DFT results

Co4Se5S3 (space group R3) was studied in SevenNet-0 (machine-learned potential), where its transverse wave speed cT in a polycrystalline solid equals 2.697 km s⁻¹ and its Debye temperature ΘD from the average sound velocity equals 359.7 K.